Calculations on V$_{3}$PdCu [I4mm, no. 107] with PET-OMat-S (machine-learned potential) yield a compression modulus of 176 GPa. With PET-OMat-S (machine-learned potential), we obtain for ordered BeGe$_{0.5}$Si$_{0.5}$Bi$_{2}$ [I$\bar{4}$, no. 82] a compression modulus of 45 GPa. With r²SCAN, we obtain for ordered Lu$_{2}$Sn$_{0.5}$Si$_{0.5}$S [I$\bar{4}$m2, no. 119] a compression modulus of 76 GPa. With r²SCAN, we obtain for ordered Zr$_{0.5}$Ti$_{0.5}$NiSi [R3m, no. 160] (on the lattice of ZrTiPt2Si2) a compression modulus of 72 GPa. Calculations on TaCo$_{2}$Al$_{5}$ [I4/mmm, no. 139] with r²SCAN yield a compression modulus of 162 GPa. With SevenNet-l3i5 (machine-learned potential), we obtain for CsMg2Hg2As3 [Pmmm] a compression modulus of 23 GPa. Calculations on CoAgSn$_{6}$ [R$\bar{3}$, no. 148] with PET-OMat-S (machine-learned potential) yield a compression modulus of 49 GPa. With PET-OMAD-S (machine-learned potential), we obtain for HfTi2SiC4 [P3m1] a compression modulus of 161 GPa. With MACE-MPA-0 (machine-learned potential), we obtain for Cu$_{2}$ScIn$_{5}$P$_{4}$S$_{4}$ [I$\bar{4}$2m, no. 121] a compression modulus of 60 GPa. With rev-vdW-DF2, we obtain for InSCl [R3m, no. 160] a compression modulus of 24 GPa. Calculations on body-centered cubic strontium with GGA-PBEsol yield a compression modulus of 13 GPa. Experimentally, Sr (Fm-3m) has a bulk modulus of 12.1 GPa. Calculations on Sr$_{3}$Bi$_{2}$O$_{4}$Te$_{2}$ [R$\bar{3}$m, no. 166] with r2SCAN+D3(BJ) yield a compression modulus of 50 GPa. With r²SCAN, we obtain for MnCu$_{5}$ [Cmmm, no. 65] a compression modulus of 145 GPa. With GGA-PBEsol, we obtain for MoMnNi$_{2}$ [I4/mmm, no. 139] a compression modulus of 237 GPa. With MACE-MPA-0 (machine-learned potential), we obtain for Fe$_{7}$Pb [I4/mmm, no. 139] a compression modulus of 152 GPa. With PET-OMat-S (machine-learned potential), we obtain for LaCeNi$_{2}$Bi$_{2}$ [P$\bar{4}$m2, no. 115] a compression modulus of 70 GPa. Calculations on SrRh$_{2}$SiGe [P4/nmm, no. 129] with GGA-PBEsol yield a compression modulus of 127 GPa. Calculations on NiIrCu$_{6}$ [P4/mmm, no. 123] with PET-OMat-S (machine-learned potential) yield a compression modulus of 172 GPa. With GGA-PBEsol, we obtain for LiTaTe$_{2}$ [P6$_{3}$/mmc, no. 194] a compression modulus of 58 GPa. Calculations on TiZnPb$_{2}$ [P4/mmm, no. 123] with GGA-PBEsol yield a compression modulus of 73 GPa. With MACE-MPA-0 (machine-learned potential), we obtain for YRh2GaPb [P4/nmm] a compression modulus of 100 GPa. Calculations on Y$_{6}$Al$_{3}$O$_{2}$ [I4/mmm, no. 139] (on the lattice of Y6In3O2) with SevenNet-l3i5 (machine-learned potential) yield a compression modulus of 54 GPa. Calculations on Ta2Co9Ni [P4/mmm] with r²SCAN yield a compression modulus of 224 GPa. With GGA-PBEsol, we obtain for NbIr$_{2}$ [P6/mmm, no. 191] a compression modulus of 305 GPa. With EAM (force field), we obtain for Fe$_{5}$PtPd$_{4}$ [Cmmm, no. 65] a compression modulus of 177 GPa. With GGA-PBEsol, we obtain for In2ScPd3 [P4/mmm] a compression modulus of 132 GPa. With rev-vdW-DF2, we obtain for TlOI [Pmmn] a compression modulus of 30 GPa. With GGA-PBEsol, we obtain for Nb$_{3}$InN [Cmcm, no. 63] a compression modulus of 179 GPa. Calculations on Ti$_{2}$Al$_{3}$Co$_{3}$ [R$\bar{3}$m, no. 166] (on the lattice of Ti2Al3Pt3) with GGA-PBEsol yield a compression modulus of 67 GPa. Calculations on EuCo$_{4}$P$_{3}$ [P4/mmm, no. 123] with SevenNet-0 (machine-learned potential) yield a compression modulus of 109 GPa. With SevenNet-l3i5 (machine-learned potential), we obtain for ScNi$_{4}$Li [F$\bar{4}$3m, no. 216] a compression modulus of 141 GPa. With r2SCAN+rVV10, we obtain for WOF$_{4}$ (tungsten oxide tetrafluoride) [C2/c, no. 15] (on the lattice of ReOF4) a compression modulus of 23 GPa.